First-principles data

r2SCAN ΔSCF on r2SCAN+rVV10 geometries gives an O atom (in OH; bonded to H, and to Si of the surface) of reacted H2O (split into OH (on Si) and H (on C)) on clean 4H-SiC (112̄0) (coverage 0.93 per nm²) (remark: not checked against measurements; other products may be lower) a core-level O 1s binding-energy shift (relative to O bonded to 2 H in gaseous H2O) of -3.36 eV, an initial-state part of the O 1s shift (relative to O bonded to 2 H in gaseous H2O) of -0.08 eV and a final-state (screening) part of the O 1s shift (relative to O bonded to 2 H in gaseous H2O) of -3.28 eV. LAK with a full core hole on r2SCAN geometries predicts that an O atom (neighbours Ga at 1.88 Å (which has 4 O), Ga at 1.93 Å (4 O), In at 2.13 Å (6 O); 1.45 Å from the defect) at an O vacancy (charge +2; the missing O was bonded to 1 In and 2 Ga; nearest metals Ga at 1.7 Å, In at 2.3 Å, Ga at 2.9 Å, Ga at 3.0 Å and In at 3.5 Å) in amorphous multicomponent oxide with In, Ga and Zn cations in a mole ratio of 3:2:1 (remark: such values missed their lab check; a learned potential made the glass) has a shift of the onset of the O K-edge absorption (relative to the same atom without the defect) of -0.12 eV and a shift of the centroid of the O K-edge absorption (relative to the same atom without the defect) of -0.35 eV. RPBE//r2SCAN+rVV10 predicts that the etch step SF6(g) → 2 F (each on 1 In) + SF4 (near the surface, with no covalent bond to it) (SF6 breaking its S-F bond) on InP(110) at zero adsorbate coverage (1.47 nm² cell) (remark: not checked against measurements; a spin crossing wasn't calculated) has an activation barrier (from the adsorbed state) of 0.59 eV, a transition-state energy (relative to the separated reactants) of 0.78 eV and an overall barrier (largest rise from any state to a later one) of 0.78 eV. r²SCAN predicts that a Zn atom (bonded to 4 O; 2.69 Å from the defect) at an O vacancy holding one H (charge +1; as H on metal; the missing O was bonded to 1 Ga and 3 Zn; nearest metals Zn at 2.0 Å, Zn at 2.2 Å, Ga at 2.3 Å, Zn at 2.7 Å and Zn at 3.3 Å) in amorphous multicomponent oxide with In, Ga and Zn cations in a mole ratio of 2:1:2 (remark: such values missed their lab check; a learned potential made the glass) has a quadrupole coupling C_Q of ⁶⁷Zn of -29.3 MHz and a field-gradient asymmetry η of 0.69.